{"compound": "rock-salt YBi", "space_group": "Fm-3m", "system": "(001) surface, 9.5 Å film", "method": "revPBE", "E_vac − EF [eV]": 3.7}
{"compound": "MoSe2", "space_group": "No. 11", "method": "rev-vdW-DF2", "lattice parameter along the a axis [Å]": 5.942, "b [Å]": 3.291, "lattice constant c [Å]": 12.89, "density [g/cm³]": 6.707, "average nearest-neighbour interatomic distance [Å]": 2.548, "β (conventional cell) [degrees]": 94.33, "experiment": "MoSe2 (hexagonal, P63/mmc): density 6.9 g/cm³ (298 K)"}
{"compound": "ordered PtGe0.5Si0.5(100)", "space_group": "No. 31", "system": "slab thickness = 7.3 Å", "method": "GGA-PBE", "E_vac − EF [eV]": 4.8}
{"compound": "EuLuHgCd", "space_group": "No. 119", "method": "GGA-PBE", "density [g/cm³]": 9.847, "average nearest-neighbour interatomic distance [Å]": 3.273, "avg. distance from Eu to its 8 NNs [Å]": 3.273, "avg. distance from Lu to its 8 NNs [Å]": 3.273}